Calculated properties

Formula	Symmetry	experimental value	Functional	Result
K2NiCoCl6	P4/mmm, #123	-	r2SCAN+U+rVV10	maximum on-site magnetic moment 2.62 μ_B; μ_0M_s 0.00 T; min(E_non-FM) − E_FM -119 meV per magnetic atom
BeCN2	Pna21	-	r2SCAN meta-GGA	Debye average elastic wave velocity (v_m) 10.58 km/s; maximum speed of sound in any direction 15.89 km/s; speed of the slowest acoustic mode in its slowest direction 8.96 km/s; acoustic impedance Z (polycrystal) 49.5 MRayl; amorphous limit of the lattice thermal conductivity at 300 K from the Cahill model 1.89 W/m·K
Ca2LaH7	I4/mmm, #139	-	r2SCANh	calculated smallest direct band-gap energy E_g,dir 2.84 eV; density ρ 3.10 g/cm^3; formation energy with respect to competing phases 9 meV atom⁻¹
Ba2RuCl6	Fm-3m	-	DFT (PBE)	net spin moment 0.00 μB/atom
NaLiO	R-3, #148	-	r2SCAN meta-GGA	formation energy -1.52 eV/atom
MgMnNi2	Fm-3m, #225	-	r2SCAN meta-GGA	net spin moment 1.25 μB/atom
AlP	Pm-3n, #223	AlP (cubic, F-43m): density 2.4 g/cm³ (300 K); AlP (zincblende, F-43m): cohesive energy 198 kcal/mol	r2SCAN meta-GGA	density ρ 1.90 g/cm^3; formation energy with respect to competing phases 204 meV atom⁻¹; cohesive energy 4.03 eV/atom
UNbO4(OH)2	Cm, #8	-	r2SCAN+rVV10	net spin moment 0.00 μB/atom